{"compound": "Li3VS3Te", "space_group": "R3m", "method": "HSE06", "E_f [eV atom⁻¹]": -1.10}
{"compound": "Be2Ge2P3Sb", "space_group": "C2", "method": "HSE06", "E_f [eV atom⁻¹]": -0.21}
{"compound": "Sc3Pd2Ag", "space_group": "P4/mmm", "method": "MACE-MPA-0 (machine-learned potential)", "E_f [eV atom⁻¹]": -0.69}
{"compound": "SnGe5S6", "space_group": "P2/m", "method": "LAK", "remark": "doubtful: it includes the strain energy of another functional's geometry", "E_f [eV atom⁻¹]": -0.10}
{"compound": "Au6Ga", "space_group": "R-3", "method": "r²SCAN", "remark": "doubtful: it includes the strain energy of another functional's geometry", "E_f [eV atom⁻¹]": -0.01}
{"compound": "Sr2ZrPdO6", "space_group": "Fm-3m", "method": "r²SCAN", "E_f [eV atom⁻¹]": -2.66}
{"compound": "BaCrPO6", "space_group": "P312", "method": "WC", "remark": "doubtful: it includes the strain energy of another functional's geometry", "E_f [eV atom⁻¹]": -2.23}
{"compound": "KBiF6", "space_group": "R-3", "method": "SevenNet-l3i5 (machine-learned potential)", "E_f [eV atom⁻¹]": -2.24}
{"compound": "Sr2SnO2S2", "space_group": "C2/m", "method": "r²SCAN", "E_f [eV atom⁻¹]": -2.16}
{"compound": "Sc2MnAlO6", "space_group": "R3", "method": "GGA-PBEsol", "E_f [eV atom⁻¹]": -2.96}
{"compound": "MgTcF6", "space_group": "R-3", "method": "MS0", "remark": "doubtful: it includes the strain energy of another functional's geometry", "E_f [eV atom⁻¹]": -2.53}
{"compound": "CdTlSbS", "space_group": "R3m", "method": "BEEF-vdW", "E_f [eV atom⁻¹]": -0.14}
{"compound": "Cr6FeCo5", "space_group": "Immm", "method": "r²SCAN", "remark": "doubtful: it includes the strain energy of another functional's geometry", "E_f [eV atom⁻¹]": 0.24}
{"compound": "C28H14I2N4", "space_group": "P-1", "method": "PET-MAD-S 1.6+D3(BJ) (machine-learned potential)", "remark": "doubtful: it relaxed to a cell whose proportions differ from the given one's by over 8%", "E_f [eV atom⁻¹]": 0.07}
{"compound": "ScNiBi2", "space_group": "P4/nmm", "method": "HSE06", "remark": "doubtful: it includes the strain energy of another functional's geometry", "E_f [eV atom⁻¹]": -0.42}
{"compound": "Ag4CuCl5", "space_group": "R3m", "method": "AM05", "remark": "doubtful: it includes the strain energy of another functional's geometry", "E_f [eV atom⁻¹]": -0.32}